First-principles data

- aluminum tantalum oxide Al3TaO7 (space group C2221, No. 20): DFT (r2SCAN) (remark: doubtful) hole mass (harmonic mean over directions) 1.999 m_e
- cobalt gallium germanide Co4Ga3Ge (space group P4/mmm, No. 123), +1% uniaxial deformation along [110]: AM05 density of states within about 0.2 eV of the Fermi level 0.611 states/eV per atom, spin polarisation near the Fermi level 31.36 %, largest spin moment on one atom 0.537 μB
- potassium indium molybdenum oxide KInMo2O8 (space group P-3m1, No. 164): DFT (r2SCAN) lowest optical phonon at the zone centre (negative if imaginary) 29.67 cm⁻¹, mean electronic relative permittivity 2.949, long-wavelength refractive index (mean over directions) 1.717, birefringence (extraordinary less ordinary index) -0.056
- In3Al3NP5 (space group P3m1, No. 156), +1% uniaxial deformation along [1-100]: DFT (r2SCAN) lowest optical phonon at the zone centre (negative if imaginary) 39.56 cm⁻¹